With optB86b-vdW on r2SCAN geometries, we obtain for vacancy-mediated Ta diffusion in NbSi₂ in P6₂22, No. 180 (occupying the Nb lattice site, associated with a missing Nb atom) (remark: not checked against measurements) a solute-vacancy binding energy (positive if they attract) of 0.00 eV.
With RPBE on r2SCAN geometries, we obtain for Zn migration by the vacancy mechanism in MoN in Pnma (on Mo's site, paired with a vacancy of Mo, axes b < c < a) (remark: not checked against measurements; the perfect host can distort, which makes this less sure; a structure wasn't relaxed in its final electronic state) a solute-vacancy binding energy (positive if they attract) of 0.41 eV.
Calculations on vacancy-mediated Sc diffusion in TaN in P6̄2m, No. 189 (occupying the Ta lattice site, associated with a missing Ta atom) with PBEsol on r2SCAN geometries (remark: not checked against measurements; may not be converged with the cell's size) yield a solute-vacancy binding energy (positive if they attract) of -0.34 eV.
With RPBE on r2SCAN geometries, we obtain for vacancy-mediated Re diffusion in Ni₃Si in Pm3̄m, No. 221 (occupying the Ni lattice site, associated with a missing Ni atom) (remark: not checked against measurements) a solute-vacancy binding energy (positive if they attract) of 0.18 eV.
With PBEsol on r2SCAN geometries, we obtain for vacancy-mediated Fe diffusion in MoSi₂ in I4/mmm, No. 139 (occupying the Mo lattice site, associated with a missing Mo atom) (remark: not checked against measurements; may not be converged with the cell's size) a solute-vacancy binding energy (positive if they attract) of 0.08 eV.
With optB86b-vdW on r2SCAN geometries, we obtain for Ir migration by the vacancy mechanism in RuAl in Pm-3m (on Al's site, paired with a vacancy of Al) (remark: not checked against measurements; the vacancy wasn't relaxed in its final electronic state; in the lowest pair an atom of Ru has filled the Al vacancy and left its own site empty) a solute-vacancy binding energy (positive if they attract) of 0.99 eV.
Calculations on vacancy-mediated Os diffusion in Ti₅Si₃ in P6₃/mcm, No. 193 (occupying the Ti lattice site, associated with a missing Ti atom) with optB86b-vdW on r2SCAN geometries (remark: not checked against measurements) yield a solute-vacancy binding energy (positive if they attract) of 0.14 eV.
Calculations on Na migration by the vacancy mechanism in V2N in P-31m (on V's site, paired with a vacancy of V) with PBEsol on r2SCAN geometries (remark: not checked against measurements) yield a solute-vacancy binding energy (positive if they attract) of 0.90 eV.
With PBEsol on r2SCAN geometries, we obtain for Zr migration by the vacancy mechanism in Mo3Al in Pm-3n (on Mo's site, paired with a vacancy of Mo) (remark: not checked against measurements) a solute-vacancy binding energy (positive if they attract) of 0.66 eV.
With RPBE on r2SCAN geometries, we obtain for vacancy-mediated Ge diffusion in TiC in Fm3̄m, No. 225 (occupying the C lattice site, associated with a missing C atom) (remark: not checked against measurements) a solute-vacancy binding energy (positive if they attract) of 0.09 eV.
Calculations on vacancy-mediated Cd diffusion in TaC in Fm3̄m, No. 225 (occupying the Ta lattice site, associated with a missing Ta atom) with optB86b-vdW on r2SCAN geometries (remark: not checked against measurements) yield a solute-vacancy binding energy (positive if they attract) of -0.05 eV.
With PBEsol on r2SCAN geometries, we obtain for vacancy-mediated Re diffusion in WSi₂ in I4/mmm, No. 139 (occupying the W lattice site, associated with a missing W atom) (remark: not checked against measurements; may not be converged with the cell's size; a structure wasn't relaxed in its final electronic state) a solute-vacancy binding energy (positive if they attract) of 0.13 eV.
With optB86b-vdW on r2SCAN geometries, we obtain for vacancy-mediated Be diffusion in Pd₂Si in P6̄2m, No. 189 (occupying the Pd lattice site, associated with a missing Pd atom) (remark: not checked against measurements) a solute-vacancy binding energy (positive if they attract) of 0.13 eV.
With r2SCAN, we obtain for Mn migration by the vacancy mechanism in Mo3Si in Pm-3n (on Mo's site, paired with a vacancy of Mo) (remark: not checked against measurements) a solute-vacancy binding energy (positive if they attract) of 0.20 eV.
Calculations on vacancy-mediated Cr diffusion in CoSi₂ in Fm3̄m, No. 225 (occupying the Co lattice site, associated with a missing Co atom) with r2SCAN (remark: not checked against measurements) yield a solute-vacancy binding energy (positive if they attract) of 1.13 eV.
Calculations on Cd migration by the vacancy mechanism in NbAl3 in I4/mmm (on Al's site, paired with a vacancy of Al) with r2SCAN (remark: not checked against measurements) yield a solute-vacancy binding energy (positive if they attract) of -0.05 eV.